DFT results

At the DFT-PBEsol level, MgAl2O4 in Fd-3m (spinel structure, in tension along [110], other stresses relaxed) (remark: not checked against measurements; in r2SCAN an instability sets in before the peak) shows a critical engineering strain εc at peak tensile stress of 32.5 %.